Q: What does r2SCAN+SOC give for MgPd5Al4 (110) (P4/mmm) (d_slab = 8.6 Å)?
A: The N(E) within ~0.2 eV of EF is 0.385 states/eV per atom.

Task: estimate the mBEEF result for a thin (110)-oriented layer of CaSc4Pd5 (approximately 9 Å thick, indexed in the ordered unit cell, with La on the outermost Ca sites).
Answer: N(E) within ~0.2 eV of EF 0.586 states/eV per atom

Q: What does HSE06 give for ordered Zr0.5Ti0.5Pd (110) (P4/mmm) (d_slab = 6.5 Å)?
A: The N(E) within ~0.2 eV of EF is 0.597 states/eV per atom.

Q: What does r2SCAN+rVV10 give for ZrMnGe2 (P4/nmm)?
A: The N(E) within ~0.2 eV of EF is 0.397 states/eV per atom, the spin polarization ratio near the Fermi energy is -4.03 % and the highest spin moment of any atom is 2.770 μB.

Q: What does PBEsol give for a thin (10-10)-oriented layer of MgSc3In2 (~9 Å thick ({211} of the parent cubic lattice), outermost In replaced by Pb)?
A: The N(E) within ~0.2 eV of EF is 1.075 states/eV per atom.

Task: estimate the LDA result for TiPo (P63/mmc).
Answer: N(E) within ~0.2 eV of EF 0.818 states/eV per atom and average Fermi velocity 1.977 10⁵ m/s

Q: What does HSE06 give for Ta2Ru3IrAl2 (110) (P4mm) (d_slab = 6.5 Å)?
A: The N(E) within ~0.2 eV of EF is 0.416 states/eV per atom.

Q: What does r2SCAN give for Hf4Fe (100) (I4/m) (d_slab = 7.7 Å)?
A: The N(E) within ~0.2 eV of EF is 0.896 states/eV per atom, the spin polarization ratio near the Fermi energy is 13.25 % and the highest spin moment of any atom is 1.262 μB.

Task: estimate the r2SCAN result for a thin (11-20)-oriented layer of TiCoAl2 (thickness t ≈ 8 Å (ordered-cell indices)) (remark: doubtful: the run may have ended in a false, metastable or unconverged electronic or spin state).
Answer: N(E) within ~0.2 eV of EF 0.747 states/eV per atom, spin polarization ratio near the Fermi energy -9.22 % and highest spin moment of any atom 1.538 μB

Q: What does r2SCAN give for a thin (100)-oriented layer of ZrTiAg (approximately 9 Å thick)?
A: The N(E) within ~0.2 eV of EF is 1.011 states/eV per atom.

Q: What does PBEsol give for a thin (010)-oriented layer of WIrRh (approximately 9 Å thick, indexed in the ordered unit cell, with Ni on the outermost Ir sites)?
A: The N(E) within ~0.2 eV of EF is 0.966 states/eV per atom.

Q: What does r2SCAN give for MnAu4Ag (P4/mmm) (remark: not the ground state)?
A: The N(E) within ~0.2 eV of EF is 0.306 states/eV per atom, the spin polarization ratio near the Fermi energy is -13.77 % and the highest spin moment of any atom is 4.341 μB.

Q: What does vdW-DF2 give for SrAg2GaSi (100) (I4mm) (d_slab = 6.7 Å)?
A: The N(E) within ~0.2 eV of EF is 0.529 states/eV per atom.

Task: estimate the optPBE-vdW result for Au2Cu3In (10-10) (P-62m) (d_slab = 12.7 Å) (remark: doubtful: the cells may differ in a second way, such as a distortion that only some of them made, so their differences needn't come from the stated change).
Answer: N(E) within ~0.2 eV of EF 0.310 states/eV per atom

Q: What does HSE06 give for a thin (110)-oriented layer of LaYAgCu (~8 Å thick, outermost Ag replaced by Cd) (remark: doubtful)?
A: The N(E) within ~0.2 eV of EF is 0.708 states/eV per atom.

Task: estimate the r2SCAN+SOC result for Mo3GeSi5 (110) (Imm2) (d_slab = 12.2 Å).
Answer: N(E) within ~0.2 eV of EF 0.272 states/eV per atom